DFT results

1. InGaZnO₄ (No. 10), Zn-on-In antisite (ZnIn), Ga and Zn ordered in rows, charge +1, spin 1, on the In site with 6 O at a mean 2.19 Å, about Cs symmetry: HSE net unpaired spin on all gallium atoms combined -0.01 electrons, net unpaired spin on all indium atoms combined -0.03 electrons, net unpaired spin on all oxygen atoms combined 1.93 electrons, net unpaired spin on all zinc atoms combined 0.12 electrons
2. wurtzite GaN, Ga vacancy (VGa), charge state -2, total spin 1/2, point group approx. Cs: PBEsol on HSE06 geometries net unpaired spin on all gallium atoms combined 0.01 electrons, net unpaired spin on all nitrogen atoms combined 0.99 electrons